rhombohedral AgTmSe<sub>2</sub> (R-3m, #166), on the lattice of NaTmSe2 / DFT-PBEsol / net spin moment: 0.45 Bohr magnetons per atom
orthorhombic Co<sub>2</sub>InAg<sub>3</sub>Ru<sub>4</sub> (Amm2, #38) / DFT-PBEsol / net spin moment: 0.18 Bohr magnetons per atom
monoclinic CrGaSe<sub>3</sub> (P2<sub>1</sub>/m, #11), spins ferromagnetic / CAM-B3LYP / net spin moment: 0.60 Bohr magnetons per atom
cubic MnPt<sub>2</sub>Ga (Fm-3m, #225) / LDA+SOC / net spin moment: 1.01 Bohr magnetons per atom